Calculated properties

When NaLi$_{2}$Sc$_{3}$N$_{3}$Cl$_{3}$ (space group Cm) (+2.4% biaxial strain in the (010) plane, other dimensions held) is calculated with HSE06, the calculated minimum vertical band gap is 4.796 eV. We ran optB88-vdW on WMo2ReS8 (space group Pmm2) (uniaxial [001] strain of +1.5%, laterally clamped) and found that its density of states within about 0.4 eV of the Fermi energy is 0.247 states/eV per atom, its energy relative to the unstrained structure is 2.316 meV/atom and its σ$_{uniaxial}$ (tensile > 0) is 2.620 GPa. When Na$_{2}$SnTeO$_{6}$ (space group R-3) is calculated with PBEsol (remark: doubtful), the directionally averaged hole effective mass (harmonic mean) is 3.256 m_e. We ran AM05 on HfW$_{2}$NbO$_{8}$ (space group P2/m) and found that its calculated electronic band gap is 0.00 eV.